With HSE06, we obtain for Ca₂NiPtGa (space group Imm2, No. 44) (under 3 GPa pressure) a volume of 19.7 Å^3/atom.

With PBEsol, we obtain for wurtzite Si₀.₅Ge₀.₅ a volume of 21.2 Å^3/atom.